Simulation summary

At the HSE06 hybrid DFT level, ErVO4 in I41/a shows a high-frequency dielectric constant ε∞ of 4.35, a real part of the refractive index of 2.09, a birefringence of 0.090, a sub-gap reflectivity R of 0.124 and a high-frequency polarizability α∞ of 8.67 Å³ per formula unit. According to r2SCAN and r2SCAN+rVV10, Cs2AgNbSe4 in Fddd has a high-frequency dielectric constant ε∞ of 4.39, an ε_ion of 2.27, a real part of the refractive index of 2.09, a birefringence of 0.283, a sub-gap reflectivity R of 0.125 and a high-frequency polarizability α∞ of 34.9 Å³ per formula unit. At the HSE06 hybrid DFT level, BaCaCrF7 in P2/c shows a high-frequency dielectric constant ε∞ of 2.31, a real part of the refractive index of 1.52, a birefringence of 0.021, a sub-gap reflectivity R of 0.043 and a high-frequency polarizability α∞ of 10.1 Å³ per formula unit. At the r2SCAN meta-GGA level, KBiW2O8 in C2/c shows a high-frequency dielectric constant ε∞ of 4.81, an ε_ion of 26.7, a real part of the refractive index of 2.19, a birefringence of 0.034, a sub-gap reflectivity R of 0.140 and a high-frequency polarizability α∞ of 22.1 Å³ per formula unit. At the r2SCAN+U and HSE06 level, MnFe3O5 in Cmcm shows a high-frequency dielectric constant ε∞ of 6.08, an ε_ion of 18.0, a real part of the refractive index of 2.47, a birefringence of 0.186, a sub-gap reflectivity R of 0.179 and a high-frequency polarizability α∞ of 13.8 Å³ per formula unit. According to HSE06 hybrid DFT, Cu2ScInO4 in P-3m1 has a high-frequency dielectric constant ε∞ of 4.50, a real part of the refractive index of 2.12, a birefringence of 0.174, a sub-gap reflectivity R of 0.129 and a high-frequency polarizability α∞ of 13.6 Å³ per formula unit. At the r2SCAN and r2SCAN+rVV10 level, Bi3ScS6 in R-3 shows a high-frequency dielectric constant ε∞ of 9.50, an ε_ion of 23.9, a real part of the refractive index of 3.08, a birefringence of 0.198, a sub-gap reflectivity R of 0.260 and a high-frequency polarizability α∞ of 46.0 Å³ per formula unit. According to HSE06 hybrid DFT, FeAs2 in Pnnm has a high-frequency dielectric constant ε∞ of 16.7, a real part of the refractive index of 4.09, a birefringence of 0.071, a sub-gap reflectivity R of 0.368 and a high-frequency polarizability α∞ of 9.02 Å³ per formula unit. According to r2SCAN and HSE06, SrGeIrO6 in P-31c has a high-frequency dielectric constant ε∞ of 4.93, an ε_ion of 8.89, a real part of the refractive index of 2.22, a birefringence of 0.520, a sub-gap reflectivity R of 0.144 and a high-frequency polarizability α∞ of 16.4 Å³ per formula unit. According to r2SCAN meta-GGA, Ba3Rh(CN)3 in P6_3/m has a high-frequency dielectric constant ε∞ of 6.08, an ε_ion of 7.66, a real part of the refractive index of 2.46, a birefringence of 0.198, a sub-gap reflectivity R of 0.179 and a high-frequency polarizability α∞ of 32.5 Å³ per formula unit. At the r2SCAN+U and HSE06 level, MnCrO3 in P-1 shows a high-frequency dielectric constant ε∞ of 5.58, an ε_ion of 6.49, a real part of the refractive index of 2.36, a birefringence of 0.273, a sub-gap reflectivity R of 0.164 and a high-frequency polarizability α∞ of 7.23 Å³ per formula unit. According to HSE06 hybrid DFT, NaLiSe in Pnma has a high-frequency dielectric constant ε∞ of 4.16, a real part of the refractive index of 2.04, a birefringence of 0.013, a sub-gap reflectivity R of 0.117 and a high-frequency polarizability α∞ of 7.16 Å³ per formula unit. According to HSE06 hybrid DFT, Y2SnS4 in C2/m has a high-frequency dielectric constant ε∞ of 6.78, a real part of the refractive index of 2.60, a birefringence of 0.248, a sub-gap reflectivity R of 0.198 and a high-frequency polarizability α∞ of 28.7 Å³ per formula unit. At the HSE06 hybrid DFT level, BiF5 in C2/c shows a high-frequency dielectric constant ε∞ of 2.44, a real part of the refractive index of 1.56, a birefringence of 0.029, a sub-gap reflectivity R of 0.048 and a high-frequency polarizability α∞ of 6.59 Å³ per formula unit. At the r2SCAN meta-GGA level, FeSi2 in Cmce shows a high-frequency dielectric constant ε∞ of 21.0, an ε_ion of 18.2, a real part of the refractive index of 4.58, a birefringence of 0.122, a sub-gap reflectivity R of 0.412 and a high-frequency polarizability α∞ of 7.61 Å³ per formula unit. Measurements on FeSi2 (Cmce) find an electronic permittivity of 27.6 (298 K) and a refractive index of 5.6 (β). At the HSE06 hybrid DFT level, Cs2Cu2TiSe4 in P4_2/mcm shows a high-frequency dielectric constant ε∞ of 5.24, a real part of the refractive index of 2.29, a birefringence of 0.226, a sub-gap reflectivity R of 0.154 and a high-frequency polarizability α∞ of 33.8 Å³ per formula unit.